DFT results

NbCs$_2$Cl$_4$I$_2$ (No. 139) by GGA-PBEsol => density of electronic states g(E) within roughly 0.4 eV on either side of the Fermi level 0.787 states/eV per atom
Bi$_2$Cs$_2$O$_5$ (No. 1) by mTASK => effective mass of electrons 1.49 m_0
MoWTa$_4$ (No. 123), (110) surface plane, 9.1 Å thick film by HSE (remark: doubtful: it includes the strain energy of another functional's geometry) => surface energy σ 2.82 J/m2
CsKC2 (Pnma), (010) surface, 11.7 Å film by HSE => CBM depth below vacuum 0.69 eV
Zr$_2$N$_2$S (No. 164), (11$\bar{2}$0) surface plane, 7.2 Å thick film by r²SCAN => CBM depth below vacuum 3.18 eV
CrMgF$_6$ (No. 149), (11$\bar{2}$0) surface plane, 4.8 Å thick film by r²SCAN => ionization potential (IP) 8.55 eV
NbTaYLaO$_8$ (No. 5) by r²SCAN => E$_{form}$ -3.53 eV per atom
Sc$_8$As$_3$Te$_3$Se (No. 166), neutral Te vacancy, 30-atom supercell by r²SCAN => mean radial shift ⟨Δr⟩ of the defect's first neighbours (negative if inward) -0.080 Å, max. displacement of host atoms 0.096 Å
trirutile V$_2$WO$_6$, (001) surface plane, 4.3 Å thick film by PBEsol+DMFT => largest local d moment surviving at long times in the paramagnet 1.873 μ_B, largest unscreened (instantaneous) d-shell local moment 2.142 μ_B
MoCoAs$_2$ (No. 194), (10$\bar{1}$0) surface plane, 14.8 Å thick film by OFR2 => density of electronic states g(E) within roughly 0.2 eV on either side of the Fermi level 0.653 states/eV per atom
L12 CrPt3 (Pm-3m), In substituting for Cr, 1 in 8 by r²SCAN => energy of substitution -0.25 eV
BaSrAg2Sb2 (P-3m1), neutral Sb vacancy, 24-atom cell, from the pure elements by PBEsol+D3 (remark: doubtful: it includes the strain energy of another functional's geometry) => ΔE$_f$ 3.51 eV
La5In3 (I4/mcm), (101) surface, 11.0 Å film by GGA-PBEsol => density of electronic states g(E) within roughly 0.2 eV on either side of the Fermi level 1.217 states/eV per atom
Mg2ZnAs2 (P3m1), Ga substituting for Zn, 1 in 6 by HSE => computed widest band gap in the vicinity of the Fermi level 0.783 eV, computed highest occupied to lowest unoccupied eigenvalue gap 0.000 eV
AlMoW$_2$ (No. 40), Fe dopant on a Mo site, site fraction 1/8 by GGA-PBEsol => density of electronic states g(E) within roughly 0.4 eV on either side of the Fermi level 0.474 states/eV per atom
SnAu$_9$ (No. 12), (010) surface plane, 4.2 Å thick film by r²SCAN => work function φ 4.97 eV
Ni$_3$V$_2$ (No. 63), (001) surface plane, 4.1 Å thick film by PBEsol+SOC => total magnetic moment per atom 0.18 Bohr magnetons per atom
ScTe$_2$ (No. 71) by PET-OMAD-S (machine-learned potential) => E$_{form}$ -1.03 eV per atom
Au$_2$Pd$_7$ (No. 12) by GGA-PBEsol => B$_0$ 198 GPa
BiAg$_2$O$_3$ (No. 34), Au dopant on an Ag site (3-fold site), site fraction 1/8 by HSE => computed highest occupied to lowest unoccupied eigenvalue gap 2.082 eV
HfYP$_2$ (No. 166), (11$\bar{2}$0) surface plane, 3.8 Å thick film by HISS+SOC => computed energy band gap 0.00 eV
Pd2Au3Sn2 (C2/m), (100) surface, 9.2 Å film by HSE (remark: doubtful) => density of electronic states g(E) within roughly 0.2 eV on either side of the Fermi level 0.225 states/eV per atom
MoPd3 (I4/mmm), (100) surface, 3.8 Å film by r²SCAN => work function φ 5.00 eV
NbRb$_2$Br$_2$I$_4$ (No. 12) by vdW-DF3-opt2 => density of electronic states g(E) within roughly 0.4 eV on either side of the Fermi level 0.778 states/eV per atom